Calculated properties

Task: estimate the PBEsol+DMFT result for Rh4NiPt5 [P3m1, #156].
Answer: largest paramagnetic-state d-shell local moment at long times 0.438 Bohr magnetons, largest equal-time local magnetic moment of any d shell 1.336 Bohr magnetons and quasiparticle mass renormalization 1.326

Q: What does PBEsol+DMFT give for Sc4Pd2AgIn [R-3m, #166]?
A: The largest paramagnetic-state d-shell local moment at long times is 0.015 Bohr magnetons, the largest equal-time local magnetic moment of any d shell is 0.753 Bohr magnetons and the quasiparticle mass renormalization is 1.005.

Q: What does PBEsol+DMFT give for Fe3Ir2PdNi6 [Pmm2] (+2.4% biaxial strain in the (001) plane)?
A: The largest paramagnetic-state d-shell local moment at long times is 2.652 Bohr magnetons and the largest equal-time local magnetic moment of any d shell is 2.832 Bohr magnetons.

Task: estimate the PBEsol+DMFT result for HfRu2Cu [P4/mmm, #123] (at 4 GPa).
Answer: largest paramagnetic-state d-shell local moment at long times 0.220 Bohr magnetons, largest equal-time local magnetic moment of any d shell 1.516 Bohr magnetons and quasiparticle mass renormalization 1.227

Q: What does PBEsol+DMFT give for ZnNi3O4 [Pm-3n]?
A: The largest paramagnetic-state d-shell local moment at long times is 1.292 Bohr magnetons, the largest equal-time local magnetic moment of any d shell is 1.612 Bohr magnetons and the quasiparticle mass renormalization is 7.760.

Task: estimate the PBEsol+DMFT result for MoSn2S6 [P-31m, #162].
Answer: largest paramagnetic-state d-shell local moment at long times 0.397 Bohr magnetons, largest equal-time local magnetic moment of any d shell 1.873 Bohr magnetons and quasiparticle mass renormalization 1.234

Task: estimate the PBEsol+DMFT result for Co2AlGa2 [P-3m1, #164].
Answer: largest paramagnetic-state d-shell local moment at long times 0.205 Bohr magnetons, largest equal-time local magnetic moment of any d shell 1.359 Bohr magnetons and quasiparticle mass renormalization 1.400

Q: What does PBEsol+DMFT give for Ba2Mg4CoPt [Amm2] (Amm2 order with 44% unlike pairs)?
A: The largest paramagnetic-state d-shell local moment at long times is 0.717 Bohr magnetons, the largest equal-time local magnetic moment of any d shell is 1.384 Bohr magnetons and the quasiparticle mass renormalization is 1.531.